compound  symmetry  functional  specific surface energy [J/m2]
MnCo5Ga4(105)  P4/mmm  r2SCAN  1.80